r2SCAN+rVV10 run on MgO(100) with a Ti₂InN(0001) overlayer finished: minimum distance across the interface d_min = 2.42 angstrom, interface dipole = 2.68 eV
r2SCAN+rVV10 run on P213 CoSi(100) on I-42d AgAlSe2(101) finished: minimum distance across the interface d_min = 2.39 angstrom, interface dipole = -0.237 eV
r2SCAN+rVV10 run on BaBiO₃(101̄) with a TaB₂(101̄1) overlayer finished: minimum distance across the interface d_min = 1.46 angstrom, interface dipole = 0.378 eV
r2SCAN+rVV10 run on P63mc Ru7B3(10-10) on I4/mmm Ba4As2O(001) finished: minimum distance across the interface d_min = 2.40 angstrom, interface dipole = 2.38 eV
r2SCAN+rVV10 run on NiWO₄(120) with a Ni₂Si(001) overlayer finished: minimum distance across the interface d_min = 1.66 angstrom, interface dipole = -0.00353 eV
r2SCAN+rVV10 run on Na₂S(111) with a Ru(0001) overlayer finished: minimum distance across the interface d_min = 3.05 angstrom, interface dipole = 2.27 eV
r2SCAN+rVV10 run on NaMgAs(101) with a VNi₃(101) overlayer, fit 3 finished: minimum distance across the interface d_min = 2.43 angstrom, interface dipole = 2.45 eV
r2SCAN+rVV10 run on PbF₂(111) with a ThN(111) overlayer finished: minimum distance across the interface d_min = 2.22 angstrom, interface dipole = 0.0340 eV
r2SCAN+rVV10 run on Mg₄Nb₂O₉(0001) with a TaS₂(0001) overlayer finished: minimum distance across the interface d_min = 2.71 angstrom, interface dipole = 0.563 eV
r2SCAN+rVV10 run on Fm-3m ZrN(100) on I4/mmm CaO2(001) finished: minimum distance across the interface d_min = 1.96 angstrom, interface dipole = -3.56 eV
r2SCAN+rVV10 run on Y₃Al₅O₁₂(100) with a ScPt₃(100) overlayer finished: minimum distance across the interface d_min = 2.07 angstrom, interface dipole = 1.14 eV
r2SCAN+rVV10 run on cubic La₂O₃(110) with an Au(110) overlayer finished: minimum distance across the interface d_min = 2.20 angstrom, interface dipole = 2.71 eV
r2SCAN+rVV10 run on Ge₂As₂Te₅(0001) with a CoSi(111) overlayer finished: minimum distance across the interface d_min = 2.40 angstrom, interface dipole = 0.580 eV
r2SCAN+rVV10 run on KZnF₃(100) with a Cu(100) overlayer finished: minimum distance across the interface d_min = 2.29 angstrom, interface dipole = 0.233 eV
r2SCAN+rVV10 run on GaAs(100) with a zinc-blende BN(100) overlayer, fit 2 finished: minimum distance across the interface d_min = 1.87 angstrom, interface dipole = 1.66 eV
r2SCAN+rVV10 run on hexagonal GaN(112̄0) with an YAg(110) overlayer finished: minimum distance across the interface d_min = 2.21 angstrom, interface dipole = -1.21 eV